Computed values

## WF4(a) → WF3(a) + F(a) on the W(110) facet
RPBE//rev-vdW-DF2 results
activation barrier from the adsorbed reactant: 0.73 eV
energy of the transition state relative to the gas-phase reactant: -2.48 eV

## reaction CCCC* → 2 C2* on Si-terminated C54-TiSi2(111)
RPBE//rev-vdW-DF2 results
remark: the surface itself rearranges
activation barrier from the adsorbed reactant: 1.16 eV

## the reaction IrH* → Ir* + H* on Al/Ir-terminated IrAl(110)
rev-vdW-DF2 results
remark: this method missed its lab check
activation barrier from the adsorbed reactant: 0.03 eV

## reaction Al(EtCp)I2* → AlI2* + (EtCp)* on Al/Co-terminated CoAl(110)
optB88-vdW//rev-vdW-DF2 results
remark: the same calculation in rev-vdW-DF2 missed its lab check; a bond is so stretched that an adsorbate may be little more than its pieces; the program warned about an electronic state; the barrier may be far too high, as the path may not begin at the reactant's lowest pose
activation barrier from the adsorbed reactant: 1.38 eV

## surface decomposition of SiBr2I2* to SiBrI2* + Br* on the Si termination of NbSi2(10-12)
rev-vdW-DF2 results
remark: this method missed its lab check; further bonds break past the saddle
activation barrier from the adsorbed reactant: 0.07 eV
energy of the transition state relative to the gas-phase reactant: -0.71 eV

## the reaction cyclo[C(CHCH)CHCHCHCHCH]* → cyclo[C(CHC)CHCHCHCHCH]* + H* on Ru(10-15)
r²SCAN+rVV10//rev-vdW-DF2 results
remark: the same calculation in rev-vdW-DF2 missed its lab check
activation barrier from the adsorbed reactant: 0.42 eV

## reaction HCl* → Cl* + H* on Si-terminated CoSi2(111) precovered with 2.0 Co(Cp) per nm², slab area 1.49 × 10⁻¹⁴ cm² per cell
RPBE//rev-vdW-DF2 results
remark: the barrier may be too low, as DFT didn't follow the whole path
activation barrier from the adsorbed reactant: 0.10 eV
reverse activation barrier from the separately adsorbed products: 1.01 eV

## decomposition SiCl2F2* → SiClF2* + Cl* over Ni-terminated δ-Ni2Si(100), indexed with b < a < c
r²SCAN+rVV10//rev-vdW-DF2 results
remark: the same calculation in rev-vdW-DF2 missed its lab check
activation barrier from the adsorbed reactant: 0.30 eV
energy of the transition state relative to the gas-phase reactant: -0.66 eV

## elementary step W(OH)* → W* + OH* on the Si-terminated (112) surface of the tetragonal polymorph of WSi2
rev-vdW-DF2 results
remark: this method missed its lab check
activation barrier from the adsorbed reactant: 1.78 eV

## N2(a) → 2 N(a) step on a TaSi2(10-12) slab with Si termination
optB88-vdW//rev-vdW-DF2 results
remark: the same calculation in rev-vdW-DF2 missed its lab check
activation barrier from the adsorbed reactant: 0.94 eV
energy of the transition state relative to the gas-phase reactant: 0.55 eV

## CH2C(CH2)OH(a) → CH2C(CH2)O(a) + H(a) on the Ir(111) facet
r²SCAN+rVV10//rev-vdW-DF2 results
remark: the same calculation in rev-vdW-DF2 missed its lab check
activation barrier from the adsorbed reactant: 0.41 eV

## surface reaction Ta(NH)Br2* → TaBr2* + NH* on the N termination of ε-phase TaN(10-11)
r²SCAN+rVV10//rev-vdW-DF2 results
remark: the same calculation in rev-vdW-DF2 missed its lab check; the saddle has no imaginary mode on a rigid slab
activation barrier from the adsorbed reactant: 1.13 eV

## CCHCHCHC* → CHCHCHC* + C* on Rh(111)
RPBE//rev-vdW-DF2 results
activation barrier from the adsorbed reactant: 1.72 eV

## CH3CH(C)NCHCNCCH* dissociation into CH3CH(C)NCHCNC* and CH* on Ni(111)
RPBE//rev-vdW-DF2 results
remark: the saddle has no imaginary mode on a rigid slab; the surface itself rearranges
activation barrier from the adsorbed reactant: 0.86 eV

## surface decomposition of CH3C(CH)OH* to CH3C(CH)O* + H* on the Si termination of NiSi2(111)
r²SCAN+rVV10//rev-vdW-DF2 results
remark: the same calculation in rev-vdW-DF2 missed its lab check
activation barrier from the adsorbed reactant: 0.85 eV

## bond-breaking step MoI2* → MoI* + I* on nitrogen-precovered molybdenum (110), 10.7 N nm⁻², slab area 1.12 × 10⁻¹⁴ cm² per cell
r²SCAN+rVV10//rev-vdW-DF2 results
remark: the same calculation in rev-vdW-DF2 missed its lab check on clean surfaces' barriers; the surface itself rearranges; the layer has a lower arrangement that the search missed; the barrier may be too high, as the path starts above the reactants' lowest state; the layer rearranges into a higher form than its reference, and a lower one may exist
activation barrier from the adsorbed reactant: 1.40 eV